With r²SCAN, we obtain for GaAlAg4B2S8 (space group #5) an electron effective mass m* of 0.24 m₀.